Crystal & Space group & System & Method & Remark & Result \\
\hline
splitting of the Si–H bond of the silicon-mimicking cluster SiH(SiH$_{3}$)$_{2}$-H by a water molecule with H$_{3}$PO$_{4}$ assisting in aqueous media & - & reactants plus 3 explicit H2O, etchant conc. 1 M, direct non-adduct route & r²SCAN-D4/SMD//B3LYP-D4 & this method missed its lab check & free energy of activation ΔG$_{act}$ (25 °C, max. rise from reactants or any prior minimum) 115.2 kJ/mol; decadic logarithm of the Eyring–Polanyi rate per bond in s⁻¹ at 25 °C with etchant at 1 mol dm⁻³ -7.4 \\
reaction Al(acac)(CH3)* → Al(acac)* + CH3* on Mo(111) & - & acac: acetylacetonate & rev-vdW-DF2 & - & transition-state Al–C bond length for the bond being broken 3.07 Å; imaginary frequency of the transition state (magnitude, rigid slab) 190 cm^-1; net atomic Bader charges summed over the adsorbate in the transition state -1.14 e; ZPE correction to E$_{a}$,fwd -0.06 eV \\
bare Ru(0001) surface & - & reaction RuO4 → RuO3* + O* at a full inhibitor layer of trimethylamine (bound by NMe3 → C3H8N* + ½ H2; 3.2 per nm²), in-plane cell area 1.57 nm² & rev-vdW-DF2//r²SCAN+rVV10 & not checked against measurements & reaction energy from the separated reactants to the adsorbed products -4.14 eV \\
monoclinic HfO$_{2}$ & - & copper at an interstitial site, charge 0, spin 1/2, about C1 symmetry, nucleus: O with 1 Cu at 1.96 Å and 3 Hf at 2.11 to 2.16 Å, 1.96 Å from the atom with the most spin & PBEsol on HSE06 geometries & this charge is never the stable one & ¹⁷O A$_{iso}$ -23.6 MHz; b(¹⁷O) in A∥ = a + 2b -10.9 MHz; ¹⁷O NQCC -2.22 MHz; integrated spin magnetization in the atom's Voronoi volume 0.069 electrons \\
InGaZnO$_{4}$ & P2/m, #10 & defect pair of a gallium antisite on the zinc site and a missing indium atom, Ga and Zn ordered in rows, charge -1, spin 1/2, on the In site with 6 O at a mean 2.19 Å, about Cs symmetry, nucleus: Ga with 5 O at 1.85 to 2.17 Å, 4.63 Å from the atom with the most spin, mean of 2 alike & r²SCAN on HSE06 geometries & the isotropic part lacks core polarization; in a test radical the isotropic part was over 25% off the all-electron value & gallium-69 contact hyperfine constant -7.43 MHz; b(⁶⁹Ga) (axial hf term, A∥ = a + 2b) 0.37 MHz \\
5-layer stack of BN in Ab Ca Bc Ca Ab stacking & - & atomic planes listed from the bottom, A/B/C for anions and a/b/c for cations & r²SCAN+rVV10 & not checked against measurements & ΔV (electrostatic potential averaged over atomic sites, layer 5 − layer 4, counted from the bottom) 93.9 mV; charge transfer (CT) in electrons from lower layer 4 to upper layer 5 -2.94 ×10¹² cm⁻² \\
otherwise clean Si(001)-2×1 with one Sn atom as the first atom's dimer partner & - & reaction Cl* + H* → HCl(g) (recombinative desorption) at neighbouring atoms of two dimers in one row (Si-Cl and Si-H), in-plane supercell area 2.36 nm² & r²SCAN+rVV10 & - & zero-point correction to ΔE$_{rxn}$, to the separated products -0.08 eV \\
α-cristobalite SiO$_{2}$(101) surface with 4.9 single silanol groups per nm² & - & band of the bend of OH bonded to Si (mixed with the Si-O stretch of OH bonded to Si; the lower in wavenumber of 2 such; 3 modes per cell) at the reacting site before the step O-H* + Si(nPr)Cl3 → O-SiCl3* + C3H8, 1.6 nm² per periodic cell & rev-vdW-DF2 & such values missed their lab check in r2SCAN+rVV10 & harmonic vibrational frequency (intensity-weighted average) 899 cm^-1 \\
ordered Hf$_{0.5}$Zr$_{0.5}$O$_{2}$ & Pc, #7 & defect pair of a scandium atom occupying a hafnium lattice site and hydrogen at an interstitial site, polar orthorhombic phase, Hf and Zr in alternate (001) planes, charge -2, C1 symmetry, local vibrational mode: the 3rd highest of 3 & r2SCAN meta-GGA & - & change in harmonic wavenumber upon deuteration at the defect's H site -266.5 cm^-1; harmonic H/D frequency ratio with the defect's H replaced by D 1.324 \\
wurtzite-type GaN with lithium substituted on 12.5% and tantalum on 12.5% of the cation sites & - & 0 GPa, Ga$_{36}$Li$_{6}$Ta$_{6}$N$_{48}$ quasirandom supercell, single configuration & DFT (PBEsol) & not checked against measurements; the gap is narrow, which makes responses unsure & piezoelectrically stiffened longitudinal sound velocity along the c axis 5.70 km s⁻¹ \\
Al(C$_{2}$H$_{5}$)$_{3}$ on Al/Ni-terminated NiAl(110) in the presence of preadsorbed chlorine (6.4 × 10¹⁴ atoms/cm²) & - & slab cell with a surface area of 0.94 nm² & RPBE//rev-vdW-DF2 & the same calculation in rev-vdW-DF2 missed its lab check on clean surfaces; the layer rearranges into a higher form than its reference, and a lower one may exist; it may split as it lands; the search may have missed a lower arrangement of the layer & binding energy to the surface (negative if bound) 0.59 eV \\
(2×1) phase of H-covered Si(001) & - & reaction H* + H* → H2(g) (recombinative desorption; both atoms leave one Si atom) with both atoms from the first of two neighbouring top atoms that aren't dimerised (SiH-H and SiH-H), in-plane supercell area 2.36 nm² & rev-vdW-DF2//r²SCAN+rVV10 & not checked against measurements; includes a rearrangement after desorption & energy required to desorb the gaseous product -0.21 eV \\
clean TiSi$_{2}$(001) with the C54 structure & - & tetrakis(dimethylamido)hafnium adsorbed on a full inhibitor layer of (dimethylamino)trimethylsilane (bound by SiMe3(NMe2) → SiC3H9* + C2H6N*; 1.3 per nm²), less one molecule per cell,, in-plane cell area 1.57 nm² & transition-state theory on optB88-vdW//r²SCAN+rVV10 & not checked against measurements; the inhibitors move aside, over an unknown barrier; the slab has a lower form; with estimated vibrations & activation energy for molecular desorption from the Arrhenius equation at 250 °C 2.75 eV; log10 k$_{des}$ (k$_{des}$ in s⁻¹) for desorption of the intact molecule at 150 °C -8.7; log10 k$_{des}$ (k$_{des}$ in s⁻¹) for desorption of the intact molecule at 250 °C -2.5; log10 k$_{des}$ (k$_{des}$ in s⁻¹) for desorption of the intact molecule at 350 °C 1.8 \\
amorphous In-Ga-Zn oxide (In:Ga:Zn = 1:2:1) & - & In atom (neighbours O at 2.14, 2.14, 2.17, 2.18 and 2.23 Å; nearest metal Zn at 2.88 Å; 4.31 Å from the defect) at an O vacancy holding one H (charge 0; as H on metal; the missing O was bonded to 2 In, 1 Ga and 1 Zn; nearest metals In at 1.7 Å, Zn at 1.9 Å, Ga at 2.5 Å, In at 2.7 Å and Zn at 3.9 Å) & r2SCAN meta-GGA & a learned potential made the glass; this form is never the stable one in HSE06 & s-projected atomic spin population (PAW sphere) 0.003 electrons; p-electron spin moment of the atom within its PAW sphere -0.001 electrons; l = 2 spin population in the atom's PAW augmentation sphere 0.001 electrons \\
the aqueous cleavage of the V-O bond of VO(OH)2-OVO(OH)2 (a cluster model of V2O5) by HF with H3O⁺ & - & 3 further explicit waters, etchant at 1 mol/L, its parts already together, a path on which the metal first binds the new group & ωB97M-V/SMD//B3LYP-D4 & this method missed its lab check; the change with temperature is unreliable; the metal has fewer neighbors than in many solids, so may react far more easily than its film; the metal may hold too few waters; ωB97M-V's barriers on metals are below measured ones; forms with a further bridge, which can be much lower, were left out & free energy of activation ΔG$_{act}$ (80 °C, max. rise from reactants or any prior minimum) 56.4 kJ/mol; per-bond log10 TST rate (rate in s⁻¹) for 1 M preassociated etchant at T = 80 °C 4.5 \\
amorphous 5:1:3 indium-gallium-zinc oxide & - & Ga atom (bonded to 4 O; 3.77 Å from the defect) at an O vacancy (charge +2; the missing O was bonded to 2 In, 1 Ga and 1 Zn; nearest metals In at 2.3 Å, In at 2.3 Å, Zn at 2.5 Å, Ga at 2.9 Å and In at 3.3 Å) & r2SCAN meta-GGA & not checked against measurements; a learned potential made the glass; the structure isn't a minimum in HSE06; includes a lasting rearrangement of the glass; without the cell's charged background, about 0.2 eV higher per unit of positive charge; with the core hole its sign may differ & Ga 1s binding energy shift without final-state effects, relative to the Ga average in the defect-free film 0.18 eV; Ga 1s binding energy shift without final-state effects, relative to the same atom in the absence of the defect -0.13 eV \\
V_O near the a-Al$_{2}$O$_{3}$/a-InGaZn$_{4}$O$_{7}$ interface & - & site with 2 Al and 1 Zn neighbors in amorphous Al$_{2}$O$_{3}$, 0.7 Å away from interface 1 & HSE06 hybrid DFT & one site in one model; one charge is only metastable; includes a wider rearrangement of the stack; not converged with the cell's size; a lower structure may be missing; this method missed its lab check; includes rebonding & mass-weighted atomic displacement on charge capture or emission, ΔQ (+2/0) 14.4 amu^½ Å \\
amorphous Al$_{2}$O$_{3}$ surface bearing 7.2 OH groups per nm² & - & reaction ZnEt2 → ZnEt* + Et* (ZnEt2 = diethylzinc), 1.11 nm² supercell, gas pressure 10 Pa & transition-state theory on ωB97M-V//r²SCAN+rVV10 & r2SCAN+rVV10 missed its lab check on sticking probabilities; a higher saddle may lie on the way; a lower path may exist; one patch of a glass that a learned potential made; other bonds change too; the slab has a lower form; with estimated vibrations & log10[k(250 °C)/s⁻¹] for the adsorbed precursor state reacting 0.3 \\
gaseous Hf(NEtMe)2⁺ & - & doublet, rearranged, cation of: bis(ethylmethylamido)hafnium & ωB97X-D3(BJ) & - & Hirshfeld atomic charge of Hf 0.67 e; integrated spin density on the Hf atom (Hirshfeld partitioning) 0.89 \\
polar orthorhombic (Pca21) Hf0.5Zr0.5O2 with Ti on 6.25% of the cation sites & - & (001) film at 0% biaxial strain, one quasi-random Hf15Zr15Ti2O64 cell, uniform polarization reversal with oxygen crossing the cation planes, through Pbcm & r²SCAN+rVV10 & this method missed its lab check; real films switch at far lower fields & ideal coercive field from the steepest point of the switching energy profile, forward 14.7 MV/cm; backward intrinsic coercive field (maximum-slope estimate from the switching path) 14.8 MV/cm \\
a-Ga$_{2}$O$_{3}$ & - & O atom (neighbours Ga at 1.81 Å (which has 4 O), Ga at 1.81 Å (4 O); 2.89 Å from the defect) at an O vacancy (charge 0; the missing O was bonded to 3 Ga; nearest metals Ga at 1.4 Å, Ga at 1.5 Å, Ga at 2.3 Å, Ga at 3.2 Å and Ga at 3.6 Å), broadening of 1 eV, energy axis shifted so the ZnO peak matches experiment & r²SCAN with a full core hole & such values missed their lab check; a learned potential made the glass & leading-edge position of the O K-edge XAS at σ$_{abs}$ = 0.25 Mb 531.80 eV; O K-edge XAS intensity-weighted average energy (IWAE, 528–548 eV) 538.25 eV; energy of the 1st of 4 peaks in the oxygen K-edge X-ray absorption spectrum 533.7 eV; hν at the 2nd of 4 O K-edge absorption maxima 536.1 eV; hν at O K-edge XAS peak 3 of 4 542.7 eV; O K-edge NEXAFS peak position (4th of 4) 547.0 eV \\
gas-phase ion-pair formation e⁻ + FeCpMe(CO) → FeMe(CO)⁺ + Cp⁻ + e⁻ & - & - & B2GP-PLYP-D3(BJ)//ωB97X-D3(BJ) & not checked against measurements & 0 K thermochemical threshold energy 8.71 eV \\
clean β-Si$_{3}$N$_{4}$(0001) surface & - & surface Si atom (bonded to 3 N, and to N of the adsorbate; 0.2 Å below the adsorbate-free surface's top heavy atom; one of 2 alike) beside the adsorbed product of the step Hf(NEtMe)4 → Hf(NEtMe)3* + NEtMe*, adsorbed at an areal density of 0.67/nm² & r²SCAN ΔSCF on r²SCAN+rVV10 geometries & its lab check passed, but had no case like this; the surface is metastable, as it has a lower form; the product may have lower forms & Si 2p3/2 binding energy (referenced to the vacuum level of the adsorbate-free surface, calibrated to one measured line) 107.28 eV; Si 2p3/2 CLS relative to the substrate component 0.47 eV; initial-state part of BE(Si 2p3/2) − BE(substrate Si 2p3/2) 0.58 eV; screening component of the substrate-referenced silicon 2p3/2 binding-energy shift -0.11 eV \\
rupture of the Si–N linkage of Si(NH$_{2}$)$_{3}$–NH$_{2}$ (a molecular model of silicon nitride) by H$_{3}$PO$_{4}$ and H$_{3}$O⁺ acting together in water & - & associative route in 1 M pre-associated etchant with 3 extra explicit solvent waters & r²SCAN-D4/SMD//B3LYP-D4 & this method missed its lab check; the change with temperature is unreliable; probably overstates the barrier, as another protonated group would leave first; ωB97M-V's Si-N barriers are far below those from measured etch rates & per-bond log10 TST rate (rate in s⁻¹) for 1 M preassociated etchant at T = 80 °C 0.0; per-bond log10 TST rate (rate in s⁻¹) for 1 M preassociated etchant at T = 160 °C 2.5 \\
gas-phase reaction AlMe2(NH2) → AlMe2 + NH2 & - & - & a collision-limit estimate on ωB97M-V//PBE0-D3(BJ) & not checked against measurements & common logarithm of an upper bound on the high-pressure-limit rate constant in s⁻¹ at 200 °C -33.1; common logarithm of an upper bound on the high-pressure-limit rate constant in s⁻¹ at 300 °C -24.1; common logarithm of an upper bound on the high-pressure-limit rate constant in s⁻¹ at 400 °C -17.8 \\
one krypton atom on defect-free free-standing hexagonal bilayer SiO$_{2}$ & - & physisorbed & HSE06-D3(BJ) on r²SCAN+rVV10 geometries & - & calculated band gap at Γ for a periodic sheet of 84 atoms 7.34 eV \\
neutral Nb atom interacting with a neutral Sn atom in vacuum & - & lowest state found, referenced to the free atoms & scalar-relativistic PBE0 & not checked against measurements & interatomic potential energy U(r) at r = 2.4 Å -1.486 eV \\
loss of SiCl$_{3}$ from B(SiCl$_{3}$)Cl$_{2}$ to give BCl$_{2}$ in the gas phase & - & - & PBE0-D3(BJ)//ωB97X-D3(BJ) & not checked against measurements & bond cleavage energy at 0 K 3.59 eV \\
zinc blende Ge$_{0.5}$Si$_{0.5}$ & - & tungsten atom occupying a germanium lattice site, ordered host lattice, charge-neutral defect, N↑ − N↓ = 2 & PBEsol (partly with r²SCAN force constants) + T-matrix & not checked against measurements; leaves out scattering by the defect's spin or reorientation; from a small supercell, whose images affect the defect strongly; the real, disordered material conducts heat much less well & phonon frequency at the scattering resonance 1.9 THz \\
cyclo[CH2CH2CH2CH2CH] adsorbed on Mo/Si-terminated tetragonal MoSi2(110) & - & - & r²SCAN+rVV10//rev-vdW-DF2 & the same calculation in rev-vdW-DF2 missed its lab check & formation energy w.r.t. CH$_{4}$(g) + H$_{2}$(g) 3.90 eV \\
SiH$_{3}$I adsorbed on δ-Ni$_{2}$Si(100) (b < a < c setting) with Ni termination & - & - & rev-vdW-DF2 & this method missed its lab check & binding energy to the surface (negative if bound) -2.31 eV; energy of formation from SiH$_{4}$(g), HI(g) and H$_{2}$(g) -2.96 eV \\
amorphous 2:2:1 indium-gallium-zinc oxide & - & O atom (bonded to 1 In, 1 Ga and 2 Zn at 1.93 to 2.15 Å), defect-free, melt-quenched sample 5 & LAK on r²SCAN geometries & such values missed their lab check; a learned potential made the glass & C_Q(¹⁷O) -1.55 MHz \\